PBEsol predicts that the (101) surface of Ga6Y (space group P4/nbm, No. 125) (film thickness 9.2 Å) has a γ_surf of 1.1 J/m².

MACE-MPA-0 (machine-learned potential) predicts that the (11-20) surface of Co4IrRu2 (space group R3m, No. 160) (film thickness 3.9 Å) has a γ_surf of 2.5 J/m².

HSE06 gives the (010) surface of Rb3Li2I5 (space group Immm) (9.1 Å film) (remark: doubtful: the cells may differ in a second way, such as a distortion that only some of them made, so their differences needn't come from the stated change) a γ_surf of 0.1 J/m².

BEEF-vdW predicts that the (001) surface of InCo4O8 (space group F-43m, No. 216) (film thickness 12.2 Å) (remark: doubtful: it includes the strain energy of another functional's geometry) has a γ_surf of 0.7 J/m².

PBEsol gives the (100) surface of AlB2N2P (space group I-4m2, No. 119) (film thickness 5.9 Å) (remark: doubtful: the cells may differ in a second way, such as a distortion that only some of them made, so their differences needn't come from the stated change) a γ_surf of 1.1 J/m².

r²SCAN gives the (010) surface of ZnCdMgSe3 (space group Imm2, No. 44) (film thickness 6.2 Å) a γ_surf of 0.5 J/m².

MS1 gives the (0001) surface of hexagonal potassium bismuthide (space group P6_3/mmc, No. 194) (film thickness 16.3 Å) (remark: doubtful: it includes the strain energy of another functional's geometry) a γ_surf of 0.2 J/m².

LDA predicts that the (001) surface of B1 zirconium nitride (film thickness 20.5 Å) (remark: doubtful: it includes the strain energy of another functional's geometry) has a γ_surf of 1.8 J/m².